| Compound | System | Functional | Remark | Result |
|---|---|---|---|---|
| otherwise H-covered Si(001)-2×1 | reaction H2Se(g) → SeH* + H* (dissociative adsorption) at the two atoms of one dimer (bare Si and bare Si), 2.36 nm² cell | r2SCAN+rVV10 | not checked against measurements | adsorption energy of the reactant before it reacts (negative values mean binding) -0.79 eV; reaction energy relative to the separated reactants -2.89 eV |
| amorphous SiO2 with 4.1 F per nm² | ligand transfer F* + SiCl2(CH3)2 → Cl* + SiFCl(CH3)2, which hands Cl to a top Si atom (originally bonded to 3 O and 1 F), 1.45 nm² cell | ωB97M-V//r2SCAN+rVV10 with a CCSD(T) cluster correction | not checked against measurements; one patch of a glass that a learned potential made | ΔE_ads before reaction (negative if bound) -0.58 eV; energy change of reaction, separated reactants to products after desorption 0.12 eV; reaction energy with products still adsorbed, relative to the separated reactants -0.13 eV; energy to desorb the gaseous product 0.26 eV |